Simulation summary

Q: What does WC give for an AuAlS2(101) slab (P42/m, No. 84) (16.7 Å thick film) (remark: doubtful: it includes the strain energy of another functional's geometry)?
A: The surface formation energy is 0.45 J/m2.

Task: estimate the BLYP result for Se substituting for O (next to 2 Cu) in Sr2CuO3 (Immm) (1 in 15) (remark: doubtful: it includes the strain energy of another functional's geometry).
Answer: substitutional energy 3.81 eV